First-principles data

[HSE06 on r²SCAN geometries] amorphous InGaZnO4, Ga atom (bonded to 4 O; 3.84 Å from the defect) at interstitial H (charge -1; as H on metal; nearest metals Zn at 1.7 Å, In at 1.9 Å, Zn at 2.7 Å, In at 2.9 Å and Ga at 3.3 Å) (remark: such values missed their lab check; a learned potential made the glass; usually not the lowest form at this charge; includes a lasting rearrangement of the glass): C_Q(⁷¹Ga) = 13.0 MHz